Calculations on EuPdF6 [R-3] with r2SCAN meta-GGA yield a J_s of 0.65 T.

With r2SCAN+rVV10, we obtain for SrScBi [I4/mmm, tetragonal] a J_s of 0.10 T and a spin polarization P at the Fermi energy of 56 %.

With r2SCAN meta-GGA, we obtain for SrPtAsO6 [P312] a J_s of 0.097 T and a spin polarization P at the Fermi energy of -99 %.

With r2SCAN meta-GGA, we obtain for hexagonal MnFeP [P-62m, hexagonal] a J_s of 1.53 T and a spin polarization P at the Fermi energy of 18 %.

Calculations on U6Fe16Si7 [Fm-3m, cubic] with r2SCAN meta-GGA yield a J_s of 0.56 T and a spin polarization P at the Fermi energy of -31 %.

With r2SCAN+U, we obtain for Ga2CrVO6 [R3, rhombohedral] a J_s of 0.59 T.

With r2SCAN meta-GGA, we obtain for CuZnV2O7 [C2] a J_s of 0.080 T.

Calculations on Y12Co6Pb [Im-3] with r2SCAN meta-GGA yield a J_s of 0.013 T and a spin polarization P at the Fermi energy of 3 %.